Simulation summary

Compound & Space group & Case & Functional & Remark & Result \\
\hline
the aqueous oxidation of the Si-Ge bond of SiH3-GeH3 (a cluster model of SiGe) by H2O2 with F⁻ & - & 3 further explicit waters, etchant at 1 mol/L, its parts already together, multistep oxidation & LC-ωPBE-D3(BJ)/SMD//B3LYP-D4 & this method missed its lab check; the change with temperature is unreliable; ωB97M-V's barriers for Ge and SiGe are far above those from measured etch rates & per-bond log10 TST rate (rate in s⁻¹) for 1 M preassociated etchant at T = 80 °C -7.1 \\
clean (0001) surface of ruthenium & - & band of the skeletal bend at Si bonded to three F and two Ru (mixed with the Ru-F stretch of F bonded to Ru and Si; the lower in wavenumber of 2 such; one mode per cell) at the reacting site before the step F* + SiF3* → SiF4 (earlier: SiF4 dissociates at its bond to F), in-plane cell area of 1.0 nm² & r2SCAN+rVV10 & - & weight of the assigned motion in the band 61 % \\
the aqueous equilibrium [WO3(OH)]⁻ + C2H6O2 ⇌ [WO2(C2H4O2)(OH)(H2O)]⁻ & - & ligand, in any protonation state: ethylene glycol & ωB97M-V/SMD//B3LYP-D4 with 12 explicit outer waters & not checked against measurements, and ωB97M-V/SMD's mean absolute error on binding constants is 2.5 log units & log K at 25 °C 4.2; standard Gibbs free energy of reaction at 25 °C -24.0 kJ mol⁻¹ \\
Pca2_1 Hf0.5Zr0.5O2:(Al,Gd) with 3.12% Al and 3.12% Gd on the cation sublattice and 1.56% charge-compensating V_O on the O sublattice & - & zero stress, single Hf15Zr15AlGdO63 SQS, lowest-energy unconstrained switching path found, 32 f.u. reversed & DFT (PBEsol) & not checked against measurements & switching barrier Eb 23.6 meV per formula unit \\
hydroxylated β-Ga2O3(010) (5.8 terminal OH/nm², 5.8 bridging OH/nm²) & - & C atom (in CH2Ga; bonded to 2 H and Ga, and to Ga of the surface) of the adsorbed product of the step O-GaMe2* → O-Ga(CH2)* + CH4 (earlier: GaMe3 binds at O-H and loses Me as CH4), surface concentration Γ = 0.73 nm⁻² & HSE06 ΔSCF on r2SCAN+rVV10 geometries & its lab check passed, but had no case like this; the product may have lower forms & C 1s binding energy (referenced to the vacuum level of the adsorbate-free surface, calibrated to one measured line) 288.28 eV \\
aqueous cleavage of the Si-H bond of Si-H on the dimer of a nine-atom cage cut from Si(100) and capped with H (a cluster model of silicon) by OH⁻ with N(CH3)4⁺ & - & associative alternative to the most favorable pathway found, 1 M etchant as a preformed complex, 3 added explicit waters & PBE0-D3(BJ)/SMD//B3LYP-D4 & this method missed its lab check & activation free energy at 25 °C (largest rise from the reactants or any earlier minimum) 61.1 kJ mol⁻¹ \\
Co diffusion along the Σ11 (113)[1-10] symmetric tilt grain boundary in fcc Cu & - & - & r2SCAN meta-GGA & this method missed its lab check & activation energy for diffusion along [1-10] (including any defect formation energy) 1.36 eV; activation energy for diffusion along [33-2] (including any defect formation energy) 1.81 eV; minimum activation energy over directions, referenced to bulk diffusion -0.62 eV; difference between grain-boundary and bulk activation energies plus segregation energy (lowest-barrier direction) -0.62 eV \\
a-CaMgSi2O6 & - & reaction Ca-O + NH3 → Ca-NH2 + H-O of one molecule with one Ca-O bond, at one 2.38 Å bond chosen for a low-lying TS, where the attacked Ca has 5 O neighbors and the leaving O has 1 Si and 3 Ca, at 112°, 118° and 136° to the bond & r2SCAN on r2SCAN+rVV10 geometries & barely checked against measurements; a learned potential made the glass; other bonds change too; probably about 0.2 eV too low, to judge by coupled cluster on molecules; the search is unsure in glasses with a metal & saddle-point energy (isolated molecule + pristine glass taken as zero) 1.11 eV; E_act with respect to the molecule's most favorable state next to the bond 0.85 eV \\
amorphous indium zinc oxide with an atomic In:Zn ratio of 1:3 & - & In atom (bonded to 6 O at 2.14 to 2.30 Å), melt-quench model no. 7, without defects & r2SCAN meta-GGA & such values missed their lab check, which had only other elements; a learned potential made the glass & ¹¹⁵In NMR quadrupolar coupling parameter C_Q -171 MHz; asymmetry parameter η of the electric field gradient tensor 0.32 \\
HfF4 (100) & - & ligand transfer F* + TiCl4 → Cl* + TiFCl3, which hands Cl to a top Hf atom (originally bonded to 6 F; already with 2 Cl in place of as many F), surface area of 1.52 nm² per cell & transition-state theory on r2SCAN+rVV10 & this method missed its lab check on barriers; a higher saddle may lie on the way; other bonds change too; the barrier may be largely the molecule's release from another site; the products lie above the transition state; the saddle may be that of another motion & log10 r (r in s⁻¹ per free site) from the gas phase at 1 Torr, 150 °C 2.2; log10 r (r in s⁻¹ per free site) from the gas phase at 1 Torr, 250 °C 1.7; log10 r (r in s⁻¹ per free site) from the gas phase at 1 Torr, 350 °C 1.4; log10 of the rate coefficient in s⁻¹ for crossing the activation barrier from the adsorbed state, 150 °C 4.2; log10 of the rate coefficient in s⁻¹ for crossing the activation barrier from the adsorbed state, 250 °C 5.8; log10 of the rate coefficient in s⁻¹ for crossing the activation barrier from the adsorbed state, 350 °C 6.9 \\
amorphous gallium zinc oxide with an atomic Ga:Zn ratio of 1:5 & - & O atom (neighbours Ga at 1.86 Å (which has 5 O), Ga at 1.90 Å (4 O), Zn at 2.04 Å (4 O), Zn at 2.17 Å (4 O)), melt-quench model no. 6, without defects & r2SCAN meta-GGA & not checked against measurements; a learned potential made the glass & O 1s binding energy shift without final-state effects, relative to the O average in the defect-free film 0.77 eV \\
H occupying a subsurface interstitial site under the tetragonal MoSi2(110) surface with mixed Mo/Si termination & - & least tightly bound of 5 adsorbed H per cell (9.3 per nm²), incorporated at its most favorable site 2.15 to 4.3 Å into the slab, with the others kept on the surface & BEEF-vdW on rescaled rev-vdW-DF2 geometries & the same calculation in rev-vdW-DF2 missed its lab check on pure metals; reference state: metastable, as a structure with two adatoms bonded lies lower & ΔE vs. H(ads) 1.28 eV \\
amorphous HfO2 between TiN(001) electrodes & - & O atom (bonded to 3 Hf at 1.99 to 2.31 Å; 2.7 Å from the defect's centre; 4.0 Å into the amorphous HfO2 from the electrode's outer plane) at interstitial O (1.9 Å into the amorphous HfO2 from the electrode's outer plane) in a stack & LAK ΔSCF on r2SCAN geometries & atoms' shifts narrowly missed their lab check; one small model of the interface; the stack has a lower, rebuilt form; includes a wider rearrangement of the stack; atoms move off their sites & ΔEB(O 1s) relative to the same atom in the defect-free system -0.32 eV \\
GaN & - & pair made of a Cd-for-Ga substitution and a Cd-for-Ga substitution, charge +1, spin 3/2, about C1 symmetry, nucleus: N with 3 Ga at 1.94 to 1.96 Å and 1 Cd at 2.23 Å, 3.6 Å from the atom with the most spin & HSE06 hybrid DFT & - & atomic p spin population ρp (PAW sphere) 0.354 electrons \\
MgO & - & pair made of the Mg vacancy and a Na-for-Mg substitution, charge -1, spin 1, about C2v symmetry, nucleus: O with 6 Mg at 2.09 to 2.16 Å, 2.78 Å from the atom with the most spin, mean of 2 alike & PBEsol on HSE06 geometries & - & ¹⁷O Fermi contact term -2.49 MHz; A_dip(¹⁷O) (A∥ = A_iso + 2A_dip) -6.24 MHz; CQ(¹⁷O) -1.18 MHz; Voronoi spin population of the atom 0.079 electrons \\
the reaction CoCl2* + Si* → CoCl* + SiCl* on Si-terminated CoSi2(111) precovered with 16.1 Si per nm² & - & 1.12 nm² cell & rev-vdW-DF2 & this method puts whole depositions too far uphill; it may split as it lands & ΔEr (each adsorbed species calculated separately) -0.02 eV \\
ligand substitution [TiO(H2O)5]²⁺ + C2H8O7P2 ⇄ [Ti(C2H8O7P2)(OH)2(H2O)2]²⁺ + 2 H2O in aqueous medium & - & ligand, in any protonation state: 1-hydroxyethane-1,1-diphosphonate & r2SCAN-D4/SMD//B3LYP-D4 with no outer waters & not checked against measurements, and ωB97M-V/SMD's mean absolute error on binding constants is 9.3 log units & log K at 25 °C 3.6 \\
A-La2O3 & - & pair made of an Y-for-La substitution and a Ge-for-La substitution, charge -3, atom: Y with 7 O at 2.16 to 3.07 Å, part of the defect & r2SCAN ΔSCF & such values missed their lab check, which had only other elements & Y 3d core-level binding energy shift relative to substitutional Y on the La site in charge state 0 -0.76 eV; initial-state Y 3d binding-energy shift with respect to the Y_La defect with charge 0 -0.72 eV; final-state contribution to the Y 3d core-level shift relative to Y on the La site in charge state 0 -0.04 eV \\
the gas-phase reaction Ru(cyclo[CHCHCHCHN])(EtCp) + SiH(OSiH3)3 → RuH(cyclo[CHCHCHCHN]) + Si(OSiH3)3(cyclo[C(CH2CH3)CHCHCHCH]) & - & second reactant: a molecular model of a hydride; surface modeled: silica & ωB97M-V//ωB97X-D3(BJ) & - & Eckart transmission coefficient for the highest-energy transition state at 100 °C 1; Eckart transmission coefficient for the highest-energy transition state at 200 °C 1; Eckart transmission coefficient for the highest-energy transition state at 300 °C 1; Eckart transmission coefficient for the highest-energy transition state at 400 °C 1 \\
TiAl3 & I4/mmm & D0₂₂, [001] uniaxial-stress tension (transverse and shear stresses zero) & r2SCAN meta-GGA & - & transverse strain along [100] at 15% tensile strain -1.3 %; transverse strain along [100] at 17.5% tensile strain -1.3 %; transverse strain along [100] at 20% tensile strain -1.4 % \\
the reaction SiH4* → SiH3* + H* on Ir(211) precovered with 3.7 Si per nm² & - & 1.09 nm² cell & r2SCAN+rVV10//rev-vdW-DF2 & the same calculation in rev-vdW-DF2 missed its lab check on clean surfaces' barriers; no saddle was found on the path; a reactant or product has no intact minimum; further bonds break past the saddle & E_max of the proposed path vs. gas-phase reactant -0.18 eV \\
a-InGaZnO (In:Ga:Zn = 1:3:6) & - & H atom (neighbours Zn at 1.69 Å (which has 4 O), Zn at 1.91 Å (4 O), Zn at 2.00 Å (4 O); nearest O at 2.58 and 2.59 Å) at interstitial H (charge -1; as H on metal; nearest metals Zn at 1.7 Å, Zn at 1.9 Å, Zn at 2.0 Å, Zn at 3.1 Å and Zn at 3.4 Å) & LAK on r2SCAN geometries & such values missed their lab check, which had only other elements; a learned potential made the glass; usually not the lowest form at this charge; includes a lasting rearrangement of the glass & ²H QCC (C_Q) -0.039 MHz; asymmetry parameter η of the electric field gradient tensor 0.85 \\
bare AlN(10-10) surface & - & C atom (in C12H10Co2O6; bonded to O and Co, and to N of the surface; one of 2 alike) of reacted dicobalt hexacarbonyl tert-butylacetylene (rearranged), surface concentration Γ = 0.59 nm⁻² & r2SCAN ΔSCF on r2SCAN+rVV10 geometries & not checked against measurements; other products may be lower; less sure, as electrons probably drifted into a level that the hole pulls down & core-level C 1s binding-energy shift (relative to C bonded to O and Co in gaseous CCTBA, a mean over 6 such atoms) -1.24 eV; final-state (screening) part of the C 1s shift (relative to C bonded to O and Co in gaseous CCTBA, a mean over 6 such atoms) -1.82 eV \\
quartz (SiO2) & P3221 & pair made of a S-for-O substitution and a F-for-O substitution, lowest-energy structure taken separately for each charge & DD-r2SCAN & not checked against measurements & relaxation volume at charge -1, Fermi level at the top of the valence band 19.4 Å³; Ω_rel for q = -1 with EF at the conduction-band minimum -1.2 Å³; dE_f/dε_∥ ((001) biaxial strain, tension positive, charge state -1, EF = E_VBM) -97 meV/%; rate of change of the formation energy with uniaxial-stress tensile strain along [100], q = -1, Fermi energy at the valence band edge, lowest value over orientations -58 meV/%; strain coefficient of the formation energy (tension positive) for uniaxial loading along [100] with free lateral relaxation, most positive over orientations, charge -1, Fermi level at EV -27 meV/% \\